- LiNaPbSe<sub>4</sub>Zn (space group Pc): GGA-PBEsol polycrystalline transverse sound velocity 1.383 km/s, Debye temperature from elastic constants 153.9 K
- Au<sub>4</sub>Ga<sub>4</sub>LaSc<sub>2</sub>Y (space group C2/m): PET-MAD-S 1.6 (machine-learned potential) polycrystalline transverse sound velocity 2.048 km/s, Debye temperature from elastic constants 249.9 K
- Rb2K2Sr3CaP4 (space group Fmm2): GGA-PBEsol polycrystalline transverse sound velocity 1.834 km/s, Debye temperature from elastic constants 187.4 K
- Ge<sub>5</sub>Ni<sub>2</sub>SiSr<sub>2</sub> (space group Amm2): MACE-MPA-0 (machine-learned potential) polycrystalline transverse sound velocity 2.562 km/s, Debye temperature from elastic constants 316.9 K
- AsB<sub>4</sub>NP<sub>2</sub> (space group Pmm2): GGA-PBEsol polycrystalline transverse sound velocity 6.164 km/s, Debye temperature from elastic constants 923.7 K
- Cr<sub>3</sub>In<sub>2</sub>Mn (space group P4mm): GGA-PBEsol (remark: doubtful) polycrystalline transverse sound velocity 2.902 km/s, Debye temperature from elastic constants 391.0 K
- Cd<sub>2</sub>HgSSe<sub>3</sub>Zn (space group Cm): GGA-PBEsol polycrystalline transverse sound velocity 1.718 km/s, Debye temperature from elastic constants 194.7 K
- Co<sub>2</sub>Ni<sub>8</sub>PdPt (space group C2/m): PET-OMat-S (machine-learned potential) polycrystalline transverse sound velocity 2.931 km/s, Debye temperature from elastic constants 429.5 K
- Al<sub>2</sub>CLa<sub>6</sub>O (space group Fm-3m): r²SCAN polycrystalline transverse sound velocity 2.743 km/s, Debye temperature from elastic constants 301.8 K
- Rh4As4Se3S (space group Cm): MACE-MPA-0+D3(BJ) (machine-learned potential) polycrystalline transverse sound velocity 3.134 km/s, Debye temperature from elastic constants 399.0 K
- BaCa<sub>3</sub>MgTe<sub>5</sub> (space group Cm): r²SCAN polycrystalline transverse sound velocity 2.135 km/s, Debye temperature from elastic constants 218.8 K
- BrH<sub>4</sub>INa<sub>6</sub> (space group C2/m): HSE polycrystalline transverse sound velocity 1.858 km/s, Debye temperature from elastic constants 227.4 K